DFT results

| Crystal | Space group | Case | Method | Remark | Result |
|---|---|---|---|---|---|
| Ir | Fm-3m | Cr on Ir's site at the 1/2⟨110⟩ edge dislocation, Burgers vector 1/2⟨110⟩, line along ⟨112⟩, glide plane (111), one defect per 9.4 Å of line | DFT-PBEsol | the same calculation in r2SCAN missed its lab check in other metals | binding energy to the dislocation (positive if they attract) 0.29 eV |
| Ru | P63/mmc | Sb on Ru's site at the prismatic ⟨a⟩ edge dislocation, Burgers vector 1/3⟨11-20⟩, line along [0001], glide plane (1-100), one defect per 8.5 Å of line | DFT-PBEsol | the same calculation in r2SCAN missed its lab check in other metals | binding energy to the dislocation (positive if they attract) 1.97 eV |
| cubic platinum | Fm-3m, no. 225 | Ag_Pt at the 60° 1/2⟨110⟩ dislocation, Burgers vector 1/2⟨110⟩, line along ⟨110⟩, glide plane (111), one defect per 8.3 Å of line | DFT-PBEsol | the same calculation in r2SCAN missed its lab check in other metals | binding energy to the dislocation (positive if they attract) 0.22 eV |
| cubic silicon | Fd-3m, no. 227 | substitutional Co on the Si site at the interstitial-type Frank partial dislocation, Burgers vector 1/3⟨111⟩, line along ⟨110⟩, fault plane (111), core structure: 5/7 ring, with every atom fourfold, one defect per 15.4 Å of line | dielectric-dependent r²SCAN hybrid on r²SCAN geometries | the same calculation in r2SCAN missed its lab check | binding energy to the dislocation (positive if they attract, Fermi level at mid-gap, charge 0 at the core and -1 in the bulk) 1.47 eV |
| InP | F-43m | Si on In's site at the P core of the 30° Shockley partial, Burgers vector 1/6⟨112⟩, line along ⟨110⟩, glide plane (111), core structure: glide set, with its core atoms paired along the line, one defect per 16.7 Å of line | HSE06 on r²SCAN geometries | the same calculation in r2SCAN missed its lab check in Si; includes the potential of a charged line, which depends on the cell | binding energy to the dislocation (positive if they attract, charge +1) 0.24 eV |
| cubic aluminum | Fm-3m, no. 225 | vanadium replacing aluminum at the pure edge (1/2)⟨110⟩ dislocation, Burgers vector 1/2⟨110⟩, line along ⟨112⟩, glide plane (111), one defect per 9.8 Å of line | DFT-PBEsol | the same calculation in r2SCAN missed its lab check; only the best place tried, as it's hardly bound or is repelled | binding energy to the dislocation (positive if they attract) 0.01 eV |
| hexagonal silicon carbide | P6₃mc, no. 186 | interstitial nickel at the basal 30° Shockley partial with an carbon core, 4H polytype, Burgers vector 1/3⟨1-100⟩, line along ⟨11-20⟩, glide plane (0001), core structure: glide set, with its core atoms paired along the line, one defect per 12.3 Å of line | HSE06 on r²SCAN geometries | the same calculation in r2SCAN missed its lab check in Si; the core shifts or is rebuilt, so it depends on the defects' spacing | binding energy to the dislocation (positive if they attract, charge 0) 1.71 eV; binding energy to the dislocation (positive if they attract, charge +1) 1.51 eV |
| GaAs | F-43m | Cu on Ga's site at the As core of the 30° Shockley partial, Burgers vector 1/6⟨112⟩, line along ⟨110⟩, glide plane (111), core structure: glide set, with its core atoms paired along the line, one defect per 16.0 Å of line | dielectric-dependent r²SCAN hybrid on r²SCAN geometries | the same calculation in r2SCAN missed its lab check in Si; includes the potential of a charged line, which depends on the cell | binding energy to the dislocation (positive if they attract, charge -2) 0.67 eV |
| cubic germanium | Fd-3m, no. 227 | P replacing Ge at a full screw dislocation, Burgers vector 1/2⟨110⟩, line along ⟨110⟩, core structure: glide set, reconstructed with a double period, one defect per 16.1 Å of line | DFT (r2SCAN) | this method missed its lab check in Si; the clean core has a lower form, which was corrected for; the clean dislocation would itself be charged | binding energy to the dislocation (positive if they attract, charge +1) 0.19 eV |
| hexagonal gallium nitride | P6₃mc, no. 186 | H_N at a perfect a-type screw dislocation in the basal plane, Burgers vector 1/3⟨11-20⟩, line along ⟨11-20⟩, core structure: shuffle set, in the middle of a six-membered ring, one defect per 12.7 Å of line | HSE06 on r²SCAN geometries | the same calculation in r2SCAN missed its lab check in Si | binding energy to the dislocation (positive if they attract, Fermi level 0.16 eV above the valence band) 1.77 eV; binding energy to the dislocation (positive if they attract, Fermi level 2.98 eV above the valence band) 2.78 eV |
| cubic rhodium | Fm-3m, no. 225 | Ag_Rh at the 60° 1/2⟨110⟩ dislocation, Burgers vector 1/2⟨110⟩, line along ⟨110⟩, glide plane (111), one defect per 8.0 Å of line | DFT-PBEsol | the same calculation in r2SCAN missed its lab check in other metals | binding energy to the dislocation (positive if they attract) 0.52 eV |
| cubic copper | Fm-3m, no. 225 | gold replacing copper at the pure edge (1/2)⟨110⟩ dislocation, Burgers vector 1/2⟨110⟩, line along ⟨112⟩, glide plane (111), one defect per 8.7 Å of line | r²SCAN on PBEsol geometries | this method missed its lab check | binding energy to the dislocation (positive if they attract) 0.27 eV |
| Ta | Im-3m | Ti on Ta's site at the 1/2⟨111⟩ screw dislocation, Burgers vector 1/2⟨111⟩, line along ⟨111⟩, one defect per 8.5 Å of line | DFT-PBEsol | the same calculation in r2SCAN missed its lab check | binding energy to the dislocation (positive if they attract) 0.17 eV |
| hexagonal aluminum nitride | P6₃mc, no. 186 | V_Al at the c-screw threading dislocation along [0001], Burgers vector [0001], line along [0001], lowest core structure found, one defect per 10.0 Å of line | HSE06 on r²SCAN geometries | the same calculation in r2SCAN missed its lab check in Si; the core shifts or is rebuilt, so it depends on the defects' spacing | binding energy to the dislocation (positive if they attract, Fermi level at mid-gap, charge +1 at the core and -2 in the bulk) 6.86 eV; binding energy to the dislocation (positive if they attract, charge +1) 9.82 eV; binding energy to the dislocation (positive if they attract, charge -1) 6.93 eV; binding energy to the dislocation (positive if they attract, charge -3) 3.94 eV |
| Pd | Fm-3m | Mg on Pd's site at the 1/2⟨110⟩ edge dislocation, Burgers vector 1/2⟨110⟩, line along ⟨112⟩, glide plane (111), one defect per 9.5 Å of line | DFT-PBEsol | the same calculation in r2SCAN missed its lab check | binding energy to the dislocation (positive if they attract) 0.13 eV |
| hexagonal zinc oxide | P6₃mc, no. 186 | N substituting for O at a c-type threading screw dislocation (TSD), Burgers vector [0001], line along [0001], lowest core structure found, one defect per 10.4 Å of line | HSE06 on r²SCAN geometries | the same calculation in r2SCAN missed its lab check in Si | binding energy to the dislocation (positive if they attract, Fermi level at mid-gap, charge +2 at the core and 0 in the bulk) 1.90 eV; binding energy to the dislocation (positive if they attract, charge +1) 3.05 eV; binding energy to the dislocation (positive if they attract, charge -1) 0.61 eV |